Calculated properties

| Compound | Space group | Case | Theory | Remark | Nearest-neighbor distance of F in bulk, q = +1 [Å] | Löwdin atomic charge on F in the bulk (q = +1) [e] |
|---|---|---|---|---|---|---|
| SiC | F-43m | interstitial F at the C core of the Lomer edge dislocation, Burgers vector 1/2⟨110⟩, line along ⟨110⟩, glide plane (001), core structure: 5/7 ring, one defect per 12.3 Å of line | r2SCAN | the crystal between the cell's cores is strongly sheared | 1.52 | -0.26 |